{"formula": "low-density non-crystalline InGaZnO4 (mass density 5.24 g/cm³)", "case": "O atom (bonded to 2 In and 1 Zn; 2.97 Å from the defect) at an O vacancy (charge +2; the missing O was bonded to 1 In, 2 Ga and 1 Zn; nearest metals Ga at 1.9 Å, Ga at 2.0 Å, Zn at 2.1 Å, In at 2.5 Å and Zn at 3.7 Å)", "xc": "HSE06 on r2SCAN geometries", "remark": "such values missed their lab check; a learned potential made the glass; includes a lasting rearrangement of the glass", "NQCC C_Q for ¹⁷O [MHz]": 4.31}